DFT-r2SCAN run on (112̄0) Cd₂HgZn₂Se₅ surface (R3m, #160), thickness t = 8.3 Å finished: calculated minimum vertical band gap = 1.656 eV
DFT-HSE06 run on Ba3CaMg2 (P4/mmm), (110) surface, 9.0 Å film (remark: doubtful: it includes the strain energy of another functional's geometry) finished: surface formation energy = 0.40 J/m^2
HSEsol run on SrAuCuGe2 (I-4m2) finished: average DOS within approximately ±0.2 eV of the Fermi level = 0.266 states/eV per atom
HSE06+D3(BJ) run on TiAl2Cl8 (C2/c), neutral Ti vacancy, 44-atom cell finished: calculated energy gap between occupied and unoccupied states = 0.805 eV, net magnetic moment of the simulation cell (spin only) = 4 μB, largest atomic spin magnetic moment = 1.629 μB
DFT-PBEsol run on (112̄0) B₂PSb surface (R3m, #160), thickness t = 5.2 Å (remark: doubtful) finished: work function = 5.35 eV
MACE-MPA-0 (machine-learned potential) run on Sc3In3Ga2N8 (C2/m), neutral In vacancy (site 1 of 2), 48-atom cell, from the pure elements finished: energy of formation = 0.76 eV
r2SCAN+D3(BJ) run on Hf₄NbC₅ (R3̄m, #166), P(C) defect (site 3 of 3), substitution level 1/20 finished: average DOS within approximately ±0.4 eV of the Fermi level = 0.203 states/eV per atom
PET-OMat-S+D3(BJ) (machine-learned potential) run on chalcopyrite CdGeAs2 (I-42d), Fe substituting for Cd, 1 in 8 finished: energy of substitution = 0.87 eV
WC run on Rh₂Al₅ (P6₃/mmc, #194), Zn(Rh) defect (12-fold site), substitution level 1/8 (remark: doubtful: it includes the strain energy of another functional's geometry) finished: energy of substitution = 3.19 eV
DFT-PBEsol run on Sr₂ScSbO₆, (010) film, around 11 angstroms thick, outermost oxygen swapped out for sulfur finished: CBM depth below vacuum = 5.26 eV
HISS run on (1 1 0) ZrRuSb surface (F4̄3m, #216), thickness t = 11.1 Å finished: average DOS within approximately ±0.2 eV of the Fermi level = 0.546 states/eV per atom
r2SCAN0 run on Hg₂SeTe (R3m, #160), Se(Hg)⁰ defect (next to 4 Te), 32-atom host supercell finished: calculated largest eigenvalue gap in the neighborhood of the Fermi level = 1.086 eV, calculated energy gap between occupied and unoccupied states = 1.086 eV
HSEsol run on (1 1 0) TiVO₄ surface (C222₁, #20), thickness t = 13.8 Å finished: calculated band-gap energy = 1.31 eV
r2SCANh run on SnGe₈Si₃ (C2, #5), Pb(Ge) defect (site 4 of 5), substitution level 1/24 finished: calculated largest eigenvalue gap in the neighborhood of the Fermi level = 0.800 eV, calculated energy gap between occupied and unoccupied states = 0.800 eV
DFT-HSE06 run on Y4SiSeS2 (P2/m), neutral S vacancy (site 1 of 2), 32-atom cell finished: average DOS within approximately ±0.4 eV of the Fermi level = 0.299 states/eV per atom
DFT-r2SCAN run on Sc₃Si₅ (P1, #1), V(Si)⁰ defect (3-fold site), 32-atom host supercell finished: average DOS within approximately ±0.4 eV of the Fermi level = 0.372 states/eV per atom